- GeH4 adsorbed on fluorinated rutile TiO2(110), with 5.2 terminal F and 5.2 bridging F per nm², coverage 0.87 per nm², reacted: split into GeH2F2 (with F2 from the surface, unbound) and H2 (unbound), 2 Ge-H bonds opened and 1 H-H bond formed: RPBE-D3//r²SCAN+rVV10 (remark: not checked against measurements; electrons probably enter the slab's conduction band, so it's sensitive to the cell and method; depends on the slab's thickness; the surface is metastable, as it has a lower form; other products may be lower) reactive adsorption energy from the gas (negative if exothermic) -1.13 eV
- O2 adsorbed on low-cristobalite SiO2(101) with a surface Si–H density of 4.9 nm⁻², coverage 0.61 per nm², reacted: O2H (with H from the surface, on Si): rev-vdW-DF2//r²SCAN+rVV10 (remark: not checked against measurements; other products may be lower) reactive adsorption energy from the gas (negative if exothermic) -2.30 eV
- Si2Cl6 on fluorinated cubic bixbyite Y2O3(111) with F_br at 3.1 nm⁻², coverage 0.52 per nm², reacted: split into Si2Cl5 (on O and Y) and Cl (on Y), 1 Si-Cl bond opened: rev-vdW-DF2//r²SCAN+rVV10 (remark: not checked against measurements; other products may be lower) reactive adsorption energy from the gas (negative if exothermic) -4.02 eV
- BCl3 adsorbate on a bare diamond(100) slab, symmetric (2×1) dimer reconstruction, coverage 0.99 per nm², reacted: split into BCl2 (on C) and Cl (on C), 1 B-Cl bond opened: ωB97M-V//r²SCAN+rVV10 (remark: the same calculation in r2SCAN+rVV10 missed its lab check; other products may be lower) reactive adsorption energy from the gas (negative if exothermic) -2.98 eV
- adsorbed Cl2 on a bare monoclinic HfO2 (001) surface, coverage 0.95 per nm², reacted: split into Cl (on Hf) and Cl (on O), 1 Cl-Cl bond opened: ωB97M-V//r²SCAN+rVV10 (remark: not checked against measurements; the surface is metastable, as it has a lower form; other products may be lower) reactive adsorption energy from the gas (negative if exothermic) -2.31 eV
- clean beta-phase Si3N4(0001) substrate after C2H6 adsorption, coverage 0.67 per nm², reacted: split into C2H5 (on Si) and H (on N), 1 C-H bond opened: ωB97M-V//r²SCAN+rVV10 (remark: not checked against measurements; the surface is metastable, as it has a lower form; other products may be lower) reactive adsorption energy from the gas (negative if exothermic) -2.08 eV
- hexafluoroacetylacetone (enol) adsorbed on bare GaN(10-10), coverage 1.01 per nm², reacted: split into C5HO2F6 (on Ga and N) and H (on N), 1 O-H bond opened: RPBE-D3//r²SCAN+rVV10 (remark: not checked against measurements; other products may be lower) reactive adsorption energy from the gas (negative if exothermic) -3.16 eV
- SiH3 adsorbed on Si(111), with one H on each top Si atom, coverage 0.87 per nm², reacted: SiH4 (with H from the surface, unbound): HSE06-D3//r²SCAN+rVV10 (remark: not checked against measurements; other products may be lower) reactive adsorption energy from the gas (negative if exothermic) -0.84 eV